First-principles data

PET-OMat-S (machine-learned potential) run on InBAsP [No. 31] finished: VRH shear modulus G = 50.54 GPa, VRH Young's modulus = 125.8 GPa